{"compound": "a-InGaZnO4", "system": "O atom (bonded to 1 In, 1 Ga and 1 Zn at 1.78 to 2.07 Å), defect-free, quenched sample 1", "method": "r²SCAN with semicore states", "remark": "such values missed their lab check; a learned potential made the glass", "¹⁷O quadrupolar coupling constant C_Q [MHz]": 5.07}